First-principles data

Formula	Symmetry	Case	Theory	Result
NdIrSi3(100) surface	I4mm, tetragonal	6.3 Å thick layer	PBEsol	vacuum work function 4.16 eV
Hf2Te3(11-20) surface	R-3, rhombohedral	10.3 Å thick layer	HSE06	calculated bandgap 0.00 eV
RbMgSb	P4/nmm, tetragonal	-	LDA	bulk modulus K 26 GPa
NbAu4	I4/m, tetragonal	-	vdW-DF-C09	electronic density of states near the Fermi level (within about 0.2 eV) 0.919 states/eV per atom